Calculated properties

1. gaseous SbH2I, name: dihydridoiodoantimony: CCSD(T)//ωB97X-D3(BJ) (remark: not checked against measurements; probably a little low, as the bonds to iodine come out too short) VEA 0.30 eV, VDE of the anion 1.89 eV
2. gaseous B(CF3), name: (trifluoromethyl)boron: CCSD(T)//ωB97X-D3(BJ) (remark: not checked against measurements) VEA 0.75 eV, electron affinity (adiabatic) 0.96 eV, VDE of the anion 1.15 eV
3. gaseous SnMeI2, name: diiodo(methyl)tin: ωB97M-V//ωB97X-D3(BJ) (remark: not checked against measurements; probably a little low, as the bonds to iodine come out too short) VEA 2.46 eV, VDE of the anion 3.54 eV
4. gaseous MgO, name: magnesium monoxide: CCSD(T)//ωB97X-D3(BJ) (remark: not checked against measurements; not a one-electron transition, so may not be a spectrum's first strong band) VEA 1.77 eV
5. gaseous Ni(CO)3, name: tricarbonylnickel: r2SCAN-D4//ωB97X-D3(BJ) (remark: not checked against measurements) VEA 1.21 eV, electron affinity (adiabatic) 1.48 eV, VDE of the anion 1.48 eV
6. gaseous RhI4, name: rhodium tetraiodide: r2SCAN-D4//ωB97X-D3(BJ) (remark: not checked against measurements; probably a little low, as the bonds to iodine come out too short) VEA 3.41 eV
7. gaseous Rh(OMe), name: methoxorhodium: ωB97M-V//ωB97X-D3(BJ) (remark: not checked against measurements; spin-contaminated) VEA 0.80 eV
8. gaseous GaI, name: gallium monoiodide: PBE0-D3(BJ)//ωB97X-D3(BJ) (remark: not checked against measurements; probably a little low, as the bonds to iodine come out too short) VEA 0.39 eV, VDE of the anion 0.61 eV
9. gaseous RuH(CO)3, name: tricarbonylhydridoruthenium: ωB97M-V//ωB97X-D3(BJ) (remark: not checked against measurements; unsure, as CCSD(T) disagrees) VEA 1.63 eV, electron affinity (adiabatic) 1.95 eV
10. gaseous OsH2, name: osmium dihydride: B2GP-PLYP-D3(BJ)//ωB97X-D3(BJ) (remark: not checked against measurements; spin-contaminated) VEA 0.59 eV
11. gaseous LaMe, name: methyllanthanum: B2GP-PLYP-D3(BJ)//ωB97X-D3(BJ) (remark: not checked against measurements; spin-contaminated) VEA 0.45 eV, electron affinity (adiabatic) 0.53 eV, VDE of the anion 0.56 eV
12. gaseous TaH, name: tantalum monohydride: CCSD(T)//ωB97X-D3(BJ) (remark: not checked against measurements; a ground state's spin is unsure) VEA 0.74 eV, electron affinity (adiabatic) 0.79 eV
13. gaseous CrS2, name: chromium disulfide: ωB97M-V//ωB97X-D3(BJ) (remark: not checked against measurements; the double hybrid and the other functionals disagree; spin-contaminated) VEA 3.12 eV, electron affinity (adiabatic) 3.38 eV
14. gaseous NiCpH, name: (cyclopentadienyl)hydridonickel: r2SCAN-D4//ωB97X-D3(BJ) (remark: not checked against measurements; the double hybrid and the other functionals disagree) VEA 1.01 eV, electron affinity (adiabatic) 1.09 eV
15. gaseous PbI3, name: lead triiodide: ωB97M-V//ωB97X-D3(BJ) (remark: not checked against measurements; probably a little low, as the bonds to iodine come out too short) VEA 3.71 eV, VDE of the anion 4.36 eV
16. gaseous Ni(CO)2(PF3), name: dicarbonyl(trifluorophosphine)nickel: B2GP-PLYP-D3(BJ)//ωB97X-D3(BJ) (remark: not checked against measurements; spin-contaminated) VEA 0.87 eV